Simulation summary

bare CoSi2(111), ending in a Si-Co-Si trilayer, surface Co atom (bonded to 7 Si, and to 2 C of the adsorbate; 0.6 Å below the adsorbate-free surface's top heavy atom) beside intact adsorbed C2H2, coverage 0.91 per nm² by PBEsol ΔSCF on r2SCAN+rVV10 geometries (remark: its lab check passed, but had no case like this) → core-level Co 2p3/2 binding-energy shift (relative to the substrate's own line) -0.03 eV
adsorbate-free Co (0001) facet, surface Co atom (bonded to 9 Co, and to Cl of the adsorbate; 0.1 Å above the adsorbate-free surface's top heavy atom; one of 6 alike) beside intact adsorbed MoCl5, at a coverage of 1.19/nm² by PBEsol ΔSCF on r2SCAN+rVV10 geometries (remark: its lab check passed, but had no case like this; at best metastable, as a reacted form is lower; about the mean of a spin-split line) → core-level Co 2p3/2 binding-energy shift (relative to the substrate's own line) -0.24 eV